{"compound": "wolframite-type scandium niobate", "method": "DFT-LDA", "remark": "doubtful", "mean nearest-neighbour distance [Å]": 1.912}